First-principles data

Formula & Space group & Method & Result & expt. \\
\hline
La7Ag8ZrO16 & Cm & DFT-r2SCAN & density 6.04 g cm⁻³; decomposition energy (negative if stable) 118 meV per atom; E$_{coh}$ 5.51 eV atom⁻¹ & - \\
Sc$_{5}$Te$_{8}$ & C2/m, no. 12 & DFT-r2SCAN & density 5.16 g cm⁻³; decomposition energy (negative if stable) 29 meV per atom; E$_{coh}$ 4.30 eV atom⁻¹; total DOS at the Fermi energy 0.30 per eV per atom & - \\
Tl$_{2}$Nb$_{3}$Se$_{6}$ & R32, no. 155 & DFT-r2SCAN & density 7.12 g cm⁻³; decomposition energy (negative if stable) -20 meV per atom; E$_{coh}$ 4.45 eV atom⁻¹; total DOS at the Fermi energy 0.33 per eV per atom & - \\
beta-HgCrO$_{4}$ & - & DFT-r2SCAN & density 5.84 g cm⁻³; decomposition energy (negative if stable) -19 meV per atom; E$_{coh}$ 3.85 eV atom⁻¹ & HgCrO4 (monoclinic): density 6.06 g/cm³ (298 K) \\
W$_{2}$In & P$\bar{3}$m1, no. 164 & DFT-r2SCAN & density 15.55 g cm⁻³; decomposition energy (negative if stable) 467 meV per atom; E$_{coh}$ 5.65 eV atom⁻¹; total DOS at the Fermi energy 0.56 per eV per atom & - \\
CaZn$_{2}$F$_{6}$ & P$\bar{3}$1m, no. 162 & r2SCAN+rVV10 & density 4.10 g cm⁻³; decomposition energy (negative if stable) 24 meV per atom; E$_{coh}$ 4.34 eV atom⁻¹ & - \\
BaP$_{8}$ & P$\bar{1}$, no. 2 & r2SCAN+rVV10 & density 3.22 g cm⁻³; decomposition energy (negative if stable) -3 meV per atom; E$_{coh}$ 3.81 eV atom⁻¹ & - \\
CdGaSbTe & I2$_{1}$2$_{1}$2$_{1}$, no. 24 & r2SCAN+rVV10 & density 5.69 g cm⁻³; decomposition energy (negative if stable) 77 meV per atom; E$_{coh}$ 2.70 eV atom⁻¹ & - \\
FeNiSi & Pnma, no. 62 & DFT-r2SCAN & density 6.94 g cm⁻³; decomposition energy (negative if stable) 31 meV per atom; E$_{coh}$ 5.01 eV atom⁻¹; total DOS at the Fermi energy 0.33 per eV per atom & - \\
La$_{2}$Pd$_{4}$Al$_{3}$ & C2/m, no. 12 & DFT-r2SCAN & density 6.53 g cm⁻³; decomposition energy (negative if stable) 281 meV per atom; E$_{coh}$ 4.51 eV atom⁻¹; total DOS at the Fermi energy 0.45 per eV per atom & - \\
CuGa$_{3}$P$_{2}$Se$_{2}$ & P$\bar{4}$m2, no. 115 & DFT-r2SCAN & density 4.87 g cm⁻³; decomposition energy (negative if stable) 8 meV per atom; E$_{coh}$ 3.57 eV atom⁻¹ & - \\
Ba3Ta2O8 & R-3m & DFT-r2SCAN & density 6.59 g cm⁻³; decomposition energy (negative if stable) 51 meV per atom; E$_{coh}$ 6.68 eV atom⁻¹ & - \\
FeOCl-type TiNI & - & r2SCAN+rVV10 & density 5.02 g cm⁻³; decomposition energy (negative if stable) -1 meV per atom; E$_{coh}$ 5.11 eV atom⁻¹ & - \\
TlAgTiTe$_{3}$ & P2$_{1}$/m, no. 11 & r2SCAN+rVV10 & density 7.36 g cm⁻³; decomposition energy (negative if stable) 6 meV per atom; E$_{coh}$ 3.52 eV atom⁻¹ & - \\
Sb$_{3}$O$_{7}$F & Cmmm, no. 65 & DFT-r2SCAN & density 6.27 g cm⁻³; decomposition energy (negative if stable) 41 meV per atom; E$_{coh}$ 4.03 eV atom⁻¹; total DOS at the Fermi energy 0.01 per eV per atom & - \\
Mg(ClO4)2·2H2O & C2/m & r2SCAN+rVV10 & density 2.37 g cm⁻³; decomposition energy (negative if stable) 48 meV per atom; E$_{coh}$ 3.27 eV atom⁻¹ & - \\
Sc$_{2}$SiTe & I4$_{1}$/amd, no. 141 & r2SCAN+rVV10 & density 4.44 g cm⁻³; E$_{coh}$ 4.97 eV atom⁻¹; total DOS at the Fermi energy 0.158 per eV per atom & - \\
Be$_{7}$Sn$_{8}$BiAs$_{16}$ & I$\bar{4}$, no. 82 & DFT-r2SCAN & density 5.35 g cm⁻³; decomposition energy (negative if stable) 77 meV per atom; E$_{coh}$ 3.30 eV atom⁻¹; total DOS at the Fermi energy 0.21 per eV per atom & - \\
La$_{16}$RuO$_{16}$Se$_{3}$S$_{8}$ & Cm, no. 8 & DFT-r2SCAN & density 5.63 g cm⁻³; decomposition energy (negative if stable) 126 meV per atom; E$_{coh}$ 6.38 eV atom⁻¹ & - \\
Sc2InC & P63/mmc & DFT-PBEsol & density 4.98 g cm⁻³; decomposition energy (negative if stable) 23 meV per atom; total DOS at the Fermi energy 0.47 per eV per atom & - \\
Dy$_{2}$Ir$_{3}$Al$_{9}$ & Cmcm, no. 63 & DFT-r2SCAN & density 8.23 g cm⁻³; decomposition energy (negative if stable) -150 meV per atom; total DOS at the Fermi energy 0.31 per eV per atom & - \\
LaScTeO$_{6}$ & P$\bar{3}$1c, no. 163 & DFT-r2SCAN & density 5.33 g cm⁻³; decomposition energy (negative if stable) 7 meV per atom; E$_{coh}$ 5.74 eV atom⁻¹ & - \\
Ru$_{2}$AlGe & Fm$\bar{3}$m, no. 225 & DFT-r2SCAN & density 9.44 g cm⁻³; decomposition energy (negative if stable) 9 meV per atom; E$_{coh}$ 5.52 eV atom⁻¹; total DOS at the Fermi energy 0.46 per eV per atom & - \\
BiNiO(AsO$_{4}$) & P2$_{1}$/c, no. 14 & r2SCAN+U & density 6.49 g cm⁻³; decomposition energy (negative if stable) 19 meV per atom & - \\
NaPd2Si2 & I4/mmm & DFT-r2SCAN & density 5.72 g cm⁻³; decomposition energy (negative if stable) 25 meV per atom; E$_{coh}$ 4.21 eV atom⁻¹; total DOS at the Fermi energy 0.38 per eV per atom & - \\
Rh$_{8}$Zn$_{5}$B$_{4}$ & Cmmm, no. 65 & DFT-r2SCAN & density 9.78 g cm⁻³; decomposition energy (negative if stable) 5 meV per atom; E$_{coh}$ 4.92 eV atom⁻¹; total DOS at the Fermi energy 0.23 per eV per atom & - \\
Cs$_{2}$Mo$_{3}$O$_{10}$ & C2/c, no. 15 & DFT-r2SCAN & density 4.05 g cm⁻³; decomposition energy (negative if stable) -8 meV per atom; E$_{coh}$ 5.33 eV atom⁻¹ & - \\
cubic perovskite SrTiO$_{3}$ & - & DFT-r2SCAN & density 5.11 g cm⁻³; decomposition energy (negative if stable) -46 meV per atom; E$_{coh}$ 6.45 eV atom⁻¹ & density 5.122 g/cm³ (293 K) \\
La4ThN4 & R-3m & DFT-r2SCAN & density 7.46 g cm⁻³; decomposition energy (negative if stable) 6 meV per atom; E$_{coh}$ 5.98 eV atom⁻¹; total DOS at the Fermi energy 0.35 per eV per atom & - \\
Y3BiS6 & P21/m & DFT-r2SCAN & density 4.62 g cm⁻³; decomposition energy (negative if stable) 24 meV per atom; E$_{coh}$ 5.12 eV atom⁻¹ & - \\
Ca$_{7}$Cu$_{16}$MnS$_{16}$ & P$\bar{3}$m1, no. 164 & DFT-r2SCAN & density 4.59 g cm⁻³; decomposition energy (negative if stable) 28 meV per atom; E$_{coh}$ 4.21 eV atom⁻¹ & - \\
Ba2Pt & R-3m & r2SCAN+rVV10 & density 5.85 g cm⁻³; decomposition energy (negative if stable) -19 meV per atom; E$_{coh}$ 4.19 eV atom⁻¹; total DOS at the Fermi energy 0.44 per eV per atom & - \\